Crystal & Space group & Functional & Remark & Result \\
\hline
platinum silicide (PtSi) & #221 & PET-OMat-S (machine-learned potential) & - & elastic tensor component C$_{11}$ 169.8 GPa; elastic tensor component C$_{12}$ 186.2 GPa; elastic tensor component C$_{44}$ 2.27 GPa \\
yttrium gallium nitride (YGa$_{2}$N$_{3}$) & #156 & PBE & doubtful: the cell is unstable against strain in DFT & elastic tensor component C$_{11}$ 217.4 GPa; elastic tensor component C$_{12}$ 84.70 GPa; elastic tensor component C$_{13}$ 74.88 GPa; elastic tensor component C$_{33}$ 293.9 GPa; elastic tensor component C$_{44}$ -11.01 GPa \\
intermetallic CuAl & #221 & PBE & doubtful: the cell is unstable against strain in DFT & elastic tensor component C$_{11}$ 96.40 GPa; elastic tensor component C$_{12}$ 122.6 GPa; elastic tensor component C$_{44}$ 42.27 GPa \\
fluorite IrO$_{2}$ & #225 & r2SCAN & doubtful: the cell is unstable against strain in DFT & elastic tensor component C$_{11}$ 518.4 GPa; elastic tensor component C$_{12}$ 214.6 GPa; elastic tensor component C$_{44}$ -38.97 GPa \\
intermetallic NiAgCu$_{4}$Al$_{2}$ & #160 & EAM (force field) & - & elastic tensor component C$_{11}$ 166.4 GPa; elastic tensor component C$_{12}$ 92.61 GPa; elastic tensor component C$_{13}$ 71.32 GPa; elastic tensor component C$_{33}$ 180.6 GPa; elastic tensor component C$_{44}$ 15.40 GPa \\
intermetallic LiCdAuSn & #216 & PET-MAD-S 1.6 (machine-learned potential) & - & elastic tensor component C$_{11}$ 67.30 GPa; elastic tensor component C$_{12}$ 67.26 GPa; elastic tensor component C$_{44}$ 27.62 GPa \\
GeSbCl & #156 & PET-OMAD-S (machine-learned potential) & doubtful: it relaxed to a cell whose proportions differ from the given one's by over 8% & elastic tensor component C$_{11}$ 16.10 GPa; elastic tensor component C$_{12}$ 41.53 GPa; elastic tensor component C$_{13}$ 38.23 GPa; elastic tensor component C$_{33}$ 72.53 GPa; elastic tensor component C$_{44}$ -44.08 GPa \\
SrZn$_{2}$CO & #156 & SevenNet-l3i5 (machine-learned potential) & - & elastic tensor component C$_{11}$ -488.6 GPa; elastic tensor component C$_{12}$ 731.6 GPa; elastic tensor component C$_{13}$ 42.03 GPa; elastic tensor component C$_{33}$ 153.9 GPa; elastic tensor component C$_{44}$ -969.1 GPa \\